Calculated properties

We ran r²SCAN on Cl bound to the V vacancy in V2AlC (space group P63/mmc) (Cl coordinated by 3 V, one Al displaced from its lattice site onto the V sublattice) and found that its vibrational energy ħω of Cl in the fixed host (lowest of three modes) is 32 meV, its vibrational energy ħω of Cl in the fixed host (middle of three modes) is 33 meV and its vibrational energy ħω of Cl in the fixed host (highest of three modes) is 39 meV.